Zn₄GeSiO₈ in I4̄, No. 82; rigid-ion Morse (force field); lowest q = 0 optical phonon frequency ν_opt (minus sign if imaginary) 108.7 cm⁻¹
Te-I; revPBE+D3(BJ); lowest q = 0 optical phonon frequency ν_opt (minus sign if imaginary) 78.98 cm⁻¹
antifluorite Mg₂Sn, at 0.5 GPa; GGA-PBE; lowest q = 0 optical phonon frequency ν_opt (minus sign if imaginary) 186.2 cm⁻¹
RbLuSe₂ in R3̄m, No. 166; SevenNet-0 (machine-learned potential); lowest q = 0 optical phonon frequency ν_opt (minus sign if imaginary) 58.67 cm⁻¹
AlN, -2.4% biaxial strain in the (0001) plane, other dimensions held; SevenNet-l3i5 (machine-learned potential); lowest q = 0 optical phonon frequency ν_opt (minus sign if imaginary) 229.2 cm⁻¹
Cd2HgS2Se in P3m1, -0.8% biaxial strain in the (0001) plane; PBE+D3(BJ); lowest q = 0 optical phonon frequency ν_opt (minus sign if imaginary) 14.86 cm⁻¹
Ba3Si2 in P43212; GGA-PBEsol; lowest q = 0 optical phonon frequency ν_opt (minus sign if imaginary) 33.26 cm⁻¹
InN, +1% biaxial strain in the (0001) plane; MACE-MPA-0 (machine-learned potential); lowest q = 0 optical phonon frequency ν_opt (minus sign if imaginary) 92.38 cm⁻¹
Al₂AsBi in P3m1, No. 156; DFT-LDA; lowest q = 0 optical phonon frequency ν_opt (minus sign if imaginary) 29.74 cm⁻¹
hexagonal BN, +1.6% uniaxial strain along [11-20], other dimensions held; DFT-LDA; lowest q = 0 optical phonon frequency ν_opt (minus sign if imaginary) 59.87 cm⁻¹
Li₂MnN₂ in P3̄m1, No. 164, +1.5% uniaxial strain along [1-100]; GGA-PBEsol; lowest q = 0 optical phonon frequency ν_opt (minus sign if imaginary) 299.5 cm⁻¹
CaTeO₄ in P6₂22, No. 180; MACE-MPA-0 (machine-learned potential); lowest q = 0 optical phonon frequency ν_opt (minus sign if imaginary) -37.84 cm⁻¹